Compound & Case & Theory & Remark & Result \\
\hline
cubic boron nitride & B-on-N antisite, charge +3, spin 1/2, about C1 symmetry, nucleus: N with 4 B at 1.55 to 1.58 Å, 2.02 Å from the atom with the most spin & r2SCAN on HSE06 geometries & this charge is never the stable one; in a test radical the isotropic part was over 25% off the all-electron value & ¹⁴N Fermi contact hyperfine constant 33.3 MHz; ¹⁴N anisotropic hyperfine constant b (A∥ = a + 2b) 6.68 MHz \\
wurtzite gallium nitride & Zn-Mn pair (Zn$_\text{Ga}$–Mn$_\text{Ga}$), charge -1, spin 2, about Cs symmetry, nucleus: N with 1 Mn at 1.89 Å, 2 Ga at 1.91 Å and 1 Zn at 2.09 Å, 1.89 Å from the atom with the most spin & DD-PBE0 on HSE06 geometries & - & ¹⁴N Fermi contact hyperfine constant -0.96 MHz; ¹⁴N anisotropic hyperfine constant b (A∥ = a + 2b) -1.91 MHz; ∫(ρ↑ − ρ↓) dV over the atom's Voronoi cell -0.055 electrons \\